Calculated properties

DD-PBE0+SOC run on Sr6ZrO8 [Fm-3m] finished: calculated band gap = 6.43 eV
DFT (LDA) run on In2Al2NSb3 [P3m1] finished: DOS near EF (about ±0.2 eV) = 0.161 states/eV per atom
DFT-PBEsol run on L12 TaRh3, -3.6% [110] uniaxial strain (remark: without LO-TO splitting) finished: ω_max(Γ) = 270 1/cm
LDA+U run on La2Hf2O7 [C2/m] finished: volume = 17.3 Å³/atom
PBEsol+D3(BJ) run on BaAu2GaGe [I-4m2], -2.25% biaxial strain in the (110) plane finished: volume = 21.5 Å³/atom
PET-MAD-S 1.6+D3(BJ) (machine-learned potential) run on Ga7P2Sb5 [R3m] finished: compression modulus = 58 GPa
PET-MAD-S 1.6 (machine-learned potential) run on In3BAs3Sb [Pmm2] finished: compression modulus = 57 GPa
hybrid DFT (HSE06) run on ZrZnGa2 [P4/mmm] finished: compression modulus = 109 GPa